crystal, symmetry, theory, remark, result
LaAsS3, Pna21, r²SCAN, -, bulk modulus K 47 GPa
V3MnRu2, P4/mmm, r²SCAN, -, lightness (L*) 80; a* (CIELAB colour) 0.00; b* value 1; CIELAB chroma 1
Ta2Pt3Zn, P4/mmm, r²SCAN, -, average QTAIM atomic volume of Ta 13.2 Å^3; average QTAIM atomic volume of Pt 18.6 Å^3; average QTAIM atomic volume of Zn 10.6 Å^3
WNi2Si3, Pmc21, r²SCAN, -, minimum Ni–Si interatomic distance 2.24 Å; minimum W–Si interatomic distance 2.50 Å
Ca2PtGa, P21/m, r²SCAN, -, Pt magnetic moment 0.05 μ_B; Ga magnetic moment 0.03 μ_B
K4ThO4, C2/m, r²SCAN, -, energy separation ΔE to the next valence band 0.27 eV
SiH2Cl6, C2/c, r2SCAN+rVV10, -, hole effective mass at 3° from the normal to the ab plane 4.5 m0; hole effective mass along [010] 11 m0; m_h* (3° from a) 12 m0
SrAg8Al4, I4/mmm, r²SCAN, -, ε′(633 nm) -14; absorptive part ε_2 of the complex permittivity for 633 nm light 17
ZnV2O6, C2/c, r²SCAN, -, average QTAIM atomic volume of Zn 8.7 Å^3; average QTAIM atomic volume of V 6.3 Å^3; average QTAIM atomic volume of O 11.9 Å^3
Li3Tb2HoSe6, C2/m, r²SCAN, 4f levels left out, computed band-gap energy 1.94 eV
A15 Nb3Ge, -, r²SCAN, -, bulk modulus −V(∂P/∂V) 181 GPa
PdTi2Se6, C2/m, r2SCAN+rVV10, -, Pd 4d electron count per atom (filled states) 8.9; Pd 4d-band center vs. E_F (occupied states) -2.81 eV; Ti 3d electron count per atom (filled states) 2.8; Ti 3d-band center vs. E_F (occupied states) -2.16 eV; Se 4p electron count per atom (filled states) 4.3; Se 4p-band center vs. E_F (occupied states) -2.79 eV